When the band of the O-H stretch of OH bonded to Hf (one mode per cell) at the reacting site after the step Hf-O-H* + AlMe3 → Hf-O-AlMe2* + CH4 (earlier: HfCl4 binds at O-H and loses Cl as HCl, then H2O replaces the grafted group's Cl with OH, releasing HCl (three times)) on hydroxylated α-cristobalite SiO2(101) (single silanols, 4.9 OH/nm²) (A_cell = 1.6 nm²) is calculated with rev-vdW-DF2 (remark: not checked against measurements; the product may have lower forms), the absolute IR intensity A per cell (E-field perpendicular to the surface) is 31 km/mol.